Crystal & Symmetry & measured & Method & Result \\
\hline
potassium zinc iron oxide (K$_{2}$ZnFeO$_{4}$) & I$\bar{4}$, tetragonal & - & r2SCANh & band gap calculated with the r2SCANh hybrid functional 1.98 eV; difference between the direct and fundamental band gaps (r2SCANh) 0.19 eV \\
Sn2BrF3 & P-3m1 & - & HSE06 hybrid DFT & theoretical smallest direct gap 3.38 eV; ρ 4.27 g/cc; energy above the lowest-energy combination of other phases 13 meV per atom \\
chromium uranium nitride (CrU$_{2}$N$_{3}$) & Immm, orthorhombic & - & r2SCAN meta-GGA & reaction exothermicity with solid iron 0.00 eV atom⁻¹; first-step mass gain due to Fe uptake 0.0 % \\
Na4SiO4 & P-1 & density = 2.5 g/cm³ & r2SCAN meta-GGA & ρ 2.69 g/cc; cohesive energy (E$_{coh}$) 4.54 eV atom⁻¹ \\
potassium silver selenide (K$_{2}$Ag$_{4}$Se$_{3}$) & C2/m, monoclinic & - & r2SCAN+rVV10 & bulk modulus K 36 GPa \\
potassium aluminum chromium oxide (KAlCr$_{2}$O$_{8}$) & R$\bar{3}$, rhombohedral & - & r2SCAN meta-GGA & magnetic moment 0.00 Bohr magnetons per atom \\
cobalt nickel silicide (CoNiSi$_{4}$) & P4/mmm, tetragonal & - & r2SCAN meta-GGA & mean atomic volume 12.6 Å³/atom \\
Cr$_{4}$SiB$_{4}$ & P$\bar{4}$m2, tetragonal & - & DFT (PBE) & ρ 5.94 g/cc; energy above the lowest-energy combination of other phases 26 meV per atom; cohesive energy (E$_{coh}$) 5.58 eV atom⁻¹; electronic density of states at the Fermi level N(E$_{F}$) 0.57 per eV per atom \\
lithium iron dioxide & Pnma, orthorhombic & LiFeO2 (tetragonal, I41/amd): ordered moment = 4.5 μB (for Fe, 77 K) & r2SCAN+U & maximum local magnetic moment 3.94 μB; saturation magnetic polarisation J$_{s}$ 0.00 T; lowest energy among non-FM spin configurations, referenced to FM -119 meV per magnetic atom \\
Li2Ba2LaN3 & P3m1 & - & r2SCAN meta-GGA & formation energy from the elements -0.73 eV atom⁻¹ \\
Na$_{2}$Li$_{3}$Si$_{2}$H$_{13}$ & P$\bar{1}$, triclinic & - & r2SCAN meta-GGA & magnetic moment 0.00 Bohr magnetons per atom \\
barium copper silicide (BaCuSi) & P6$_{3}$/mmc, hexagonal & - & r2SCAN meta-GGA & theoretical VBM–CBM gap 0.00 eV \\